Fe5PtPdNi3 (Amm2, #38) by EAM (force field) (remark: without LO-TO splitting) => ω_max(Γ) 274 cm⁻¹
CdZnGeO4 (P2/m) by MACE-MPA-0 (machine-learned potential) (remark: without LO-TO splitting) => ω_max(Γ) 625 cm⁻¹
Cu2In5 (C2/m, #12) by GGA-PBEsol (remark: without LO-TO splitting) => ω_max(Γ) 184 cm⁻¹
MnRh2In (P4/mmm, #123) by GGA-PBEsol (remark: without LO-TO splitting) => ω_max(Γ) 248 cm⁻¹
K2ZnCl2Br2 (I4/mmm, #139) by PET-OMat-S (machine-learned potential) (remark: without LO-TO splitting) => ω_max(Γ) 190 cm⁻¹
FeCoNi6 (Pmm2) by MEAM (force field) (remark: without LO-TO splitting) => ω_max(Γ) 299 cm⁻¹
Pt2Ni3Pb4 (P3m1, #156) by GGA-PBEsol (remark: without LO-TO splitting) => ω_max(Γ) 234 cm⁻¹
Ba2AgCuTe2F2 (P-4m2, #115) by SevenNet-l3i5 (machine-learned potential) (remark: without LO-TO splitting) => ω_max(Γ) 228 cm⁻¹
In2SnI4 (C2/m) by GGA-PBEsol (remark: without LO-TO splitting) => ω_max(Γ) 114 cm⁻¹
TlNa2Bi (Pmmn, #59) by GGA-PBEsol (remark: without LO-TO splitting) => ω_max(Γ) 173 cm⁻¹
ZrPd5In (P4/mmm, #123) by MACE-MPA-0 (machine-learned potential) (remark: without LO-TO splitting) => ω_max(Γ) 195 cm⁻¹
MgZnS2 (P-4m2, #115), +1.5% equibiaxial strain in (001) by GGA-PBEsol (remark: without LO-TO splitting) => ω_max(Γ) 348 cm⁻¹
Rb2CuAuI6 (I4/mmm, #139) by PET-OMAD-S (machine-learned potential) (remark: without LO-TO splitting) => ω_max(Γ) 258 cm⁻¹
LiCa2AgCl6 (R3, #146) by PET-MAD-S 1.6 (machine-learned potential) (remark: without LO-TO splitting) => ω_max(Γ) 258 cm⁻¹
Ca3Ga2O6 (I4/mmm, #139) by GGA-PBEsol (remark: without LO-TO splitting) => ω_max(Γ) 686 cm⁻¹
BaTeBr6 (C2/m) by r²SCAN (remark: without LO-TO splitting) => ω_max(Γ) 183 cm⁻¹